* non-crystalline SiO$_2$, one CH4 molecule, bottleneck geometry for a single cell: centre to nearest atom of the empty glass 2.05 Å, ring composition 9 Si and 9 O, shortest guest–glass separation H···O 1.96 Å: PBE0-D3(BJ) on r²SCAN+rVV10 geometries (remark: not checked against measurements; a learned potential made the glass) overall permeation barrier along the optimal minimum-energy path (MEP) through the glass, referenced to the isolated gas species 1.48 eV, diffusion barrier (highest point on the lowest-barrier path through the glass, relative to the lowest-energy site) 1.88 eV